Within DFT-PBE, cubic TiNiSi in F$\bar{4}$3m (remark: doubtful) is found to have a mean electronic dielectric constant ε$_{∞}$ of 21.66 and a n$_{avg}$ (long-wavelength limit, mean over directions) of 4.655.
The (100) surface of TiPtSi2 in Pmn21 (8.0 Å film) was studied in DFT-r2SCAN, where its surface formation energy equals 1.13 J m-2.
Within MACE-MPA-0 (machine-learned potential), the (001) orthorhombic CoNi$_{2}$Si$_{6}$ surface in Immm (17.0 Å thick film) is found to have a surface formation energy of 1.33 J m-2.
O on the P site in trigonal PtPBr in P3m1 (sublattice concentration 1/9) was studied in r2SCAN+D3(BJ), where its DOS within ~0.4 eV of E$_{F}$ equals 0.158 states/eV per atom.
Within PW91, the (110) tetragonal ordered Ta$_{0.5}$Nb$_{0.5}$C surface in P4/mmm (6.6 Å thick film) (remark: doubtful: it includes the strain energy of another functional's geometry) is found to have a surface formation energy of 1.58 J m-2.
monoclinic Si$_{5}$C$_{3}$Ge$_{2}$ in Cm was studied in DFT-PBEsol (remark: doubtful: it relaxed to a cell whose proportions differ from the given one's by over 8%), where its average volume per atom equals 13.6 Å³/atom.
the (11$\bar{2}$0) rhombohedral ordered Mg$_{0.5}$Zn$_{0.5}$O surface in R3m (4.9 Å thick film) was studied in DFT-PBE, where its surface formation energy equals 1.12 J m-2.
monoclinic SnSSe in Cm was studied in PBE+D3(BJ), where its avg. interlayer spacing equals 5.941 angstrom.
Within PBE+D3(BJ), a 2D slab of monoclinic ZrSnSe$_{4}$ in P2/m (1 layer thick) is found to have an energy of cleavage of 0.39 J m-2.
The (010) surface of InGaN2 in Cm (8.5 Å film) was studied in DFT-r2SCAN, where its conduction band minimum below the vacuum level equals 4.67 eV.
SiO2 in C2 was studied in HSE06@PBE, where its theoretical widest band gap in the vicinity of the Fermi level equals 7.545 eV and its theoretical energy gap between occupied and unoccupied states equals 7.545 eV. In experiments on SiO2 (phase not stated), the band gap is 9.0 eV (300 K).
Within DFT-PBE, tetragonal V$_{2}$Al$_{5}$ in P4/mbm is found to have a theoretical VBM–CBM gap of 0.00 eV.
the (100) tetragonal ordered Ga$_{0.8}$Al$_{0.2}$As surface in I$\bar{4}$ (13.5 Å thick film) was studied in DFT-PBE, where its conduction band minimum below the vacuum level equals 3.51 eV.
the (100) tetragonal AgNiIn surface in I4mm (9.4 Å thick film) was studied in RPBE, where its DOS within ~0.2 eV of E$_{F}$ equals 0.626 states/eV per atom.
Within DFT (LDA), Bi on the Sn site in ilmenite ZnSnO$_{3}$ (sublattice concentration 1/8) (remark: doubtful: it includes the strain energy of another functional's geometry) is found to have a substitution energy E$_{sub}$ of 3.07 eV.
Within MEAM (force field), MnFe2Ni3 in P2/m is found to have a wavenumber of the lowest-lying optical phonon at the Brillouin zone centre (negative if imaginary) of 59.92 cm⁻¹.
Within DFT-r2SCAN, O on the N site (site 1 of 3) in monoclinic ordered Sc$_{0.6}$In$_{0.4}$N in C2/m (sublattice concentration 1/15) is found to have a lattice parameter a of 10.69 angstrom, a unit cell dimension b of 3.244 angstrom, a cell parameter along the c axis of 7.939 angstrom, a doped-site bond distance d$_{avg}$, averaged over the 6 nearest neighbours of 2.338 angstrom and a ΔV$_{atom}$/V$_{atom}$ of 0.004 %.
Within DFT-PBE, the (001) monoclinic CoNiGeSi surface in P2$_{1}$/m (11.9 Å thick film) is found to have a DOS within ~0.2 eV of E$_{F}$ of 0.630 states/eV per atom.
Within DFT-PBE, tetragonal ordered Hf$_{0.5}$Zr$_{0.5}$O$_{2}$ in I4$_{1}$/a is found to have a formation energy from the elements of -3.47 eV atom⁻¹.
The neutral Ta vacancy in rhombohedral Li$_{2}$TaNbO$_{6}$ in R3 (cell size N$_{atoms}$ = 40) was studied in DFT-PBEsol, where its total spin magnetic moment of the cell equals 5.001 Bohr magnetons and its largest atomic spin magnetic moment equals 0.820 Bohr magnetons.
the (11$\bar{2}$0) rhombohedral PtCdAl$_{4}$ surface in R$\bar{3}$m (4.3 Å thick film) was studied in PET-OMat-S (machine-learned potential), where its surface formation energy equals 0.93 J m-2.
EuS in Fm-3m was studied in DFT-PBE, where its total magnetic moment per atom equals 3.50 Bohr magnetons per atom. Experimentally, EuS (Fm-3m) has a saturation moment per atom of 3.44 μB (rock-salt).
The (100) surface of In3GaTe4 in I-42m (8.3 Å film) was studied in DFT-PBE, where its E$_{vac}$ − E$_{VBM}$ equals 5.08 eV.
A 2D slab of monoclinic ZrSn$_{2}$S$_{6}$ in C2/m (2-layer) was studied in DFT (LDA), where its hole effective mass (harmonic mean over directions) equals 0.964 mₑ.